At the DFT (r2SCAN) level, the (10-10) surface of GeNi2Zn2 [P-3m1] (spin-paired calculation) shows a surface energy of 1.5 J m⁻².
According to DFT (r2SCAN), the (103) surface of B3Ni5 [I4/mcm] (spin-paired calculation) has a surface energy of 2.3 J m⁻².
At the DFT (r2SCAN) level, the (110) surface of HgIr2Se4 [Fd-3m] (remark: may be polar) shows a surface energy of 0.9 J m⁻².
At the DFT (r2SCAN) level, the (10-1) surface of As2S7Sr10 [P21/c] shows a surface energy of 0.5 J m⁻².
According to DFT (r2SCAN), the (10-11) surface of ordered Sc3In0.5Ga0.5 [P-6m2] has a surface energy of 1.4 J m⁻².
According to r2SCAN+rVV10, the (01-18) surface of Ge3Te4 [R-3m] has a surface energy of 0.3 J m⁻².
According to r2SCAN+rVV10, the (001) surface of I3NbO [C2] has a surface energy of 0.1 J m⁻².
At the DFT-PBEsol level, the (110) surface of Al2MgPt2 [I4/mmm] shows a surface energy of 1.1 J m⁻².
At the r2SCAN+rVV10 level, the (010) surface of Zn3SbTe2 [Cmc21] shows a surface energy of 0.4 J m⁻².
At the DFT (r2SCAN) level, the (010) surface of AlGeSi4Ti3 [Cmc21] shows a surface energy of 1.8 J m⁻².
At the DFT (r2SCAN) level, the (10-17) surface of C8Nb2O2W7 [R3m] (remark: perhaps lowered by a distortion) shows a surface energy of 3.4 J m⁻².
At the DFT (r2SCAN) level, the (10-1) surface of Hf2WC3 [C2/m] shows a surface energy of 1.6 J m⁻².